Calculated properties

We ran VASP (PBEsol with hybrid band edges) on WS2 with 10^20.46 niobium dopant atoms per cubic centimetre, synthesized at 1100 °C with the anion share set to 1 (remark: an upper limit) and found that its log₁₀ of the concentration of compensating charges in cm⁻³ is 12.